Calculated properties

formula	space group	system	theory	calculated band gap [eV]
CdZnTe2	R3m	-4.5% biaxial strain in the (0001) plane, other dimensions held	DFT-PBE	0.97
In<sub>5</sub>ScN<sub>6</sub>	P31m, #157	-	DFT-PBEsol	0.72
alpha-molybdenum trichloride	C2/m, #12	-	r2SCAN+rVV10	2.09
Ag<sub>3</sub>Zn<sub>3</sub>Ge<sub>2</sub>	Pmm2, #25	+1.6% biaxial strain in the (001) plane	DFT-r2SCAN	0.00